With DFT (r2SCAN), we obtain for a free-standing 1.04 nm thick (100) film of RhAl (Pm-3m) (7 atomic layers, both faces Al-terminated, 300 K, current along [010]) (remark: not checked against measurements; the relaxation wasn't fully converged; magnetic here, unlike the bulk, perhaps spuriously; functionals differ widely on its moments) a conductance per unit width in the ballistic limit (Fermi energy shifted by -0.2 eV) of 7.84 G₀/nm, a conductance per unit width in the ballistic limit (Fermi energy shifted by -0.1 eV) of 8.87 G₀/nm, a conductance per unit width in the ballistic limit (Fermi energy shifted by +0.1 eV) of 10.7 G₀/nm and a conductance per unit width in the ballistic limit (Fermi energy shifted by +0.2 eV) of 11.5 G₀/nm.

Calculations on a free-standing 1.24 nm thick (100) film of CoSi2 (Fm-3m) (9 atomic layers, both faces Si-terminated, with 7.1 Cl atoms/nm² adsorbed in an ordered layer on the top face, 300 K, current along [001]) with PBEsol on rescaled r2SCAN geometries (remark: not checked against measurements) yield a conductance per unit width in the ballistic limit (Fermi energy shifted by -0.2 eV) of 12.9 G₀/nm, a conductance per unit width in the ballistic limit (Fermi energy shifted by -0.1 eV) of 12.5 G₀/nm, a conductance per unit width in the ballistic limit (Fermi energy shifted by +0.1 eV) of 12.2 G₀/nm and a conductance per unit width in the ballistic limit (Fermi energy shifted by +0.2 eV) of 11.0 G₀/nm.